First-principles data

Task: estimate the LAK on r²SCAN geometries result for an In atom (bonded to 5 O; to 4 O without the defect; 3.47 Å from the defect) at an O vacancy (charge 0; the missing O was bonded to 3 Ga; nearest metals Ga at 1.7 Å, Ga at 1.9 Å, Ga at 2.4 Å, Ga at 2.8 Å and Zn at 3.3 Å) in melt-quenched amorphous InGaZnO4 (quench rate 3 K/ps) (remark: such values missed their lab check, which had only other elements; a learned potential made the glass).
Answer: quadrupole coupling C_Q of ¹¹⁵In 150 MHz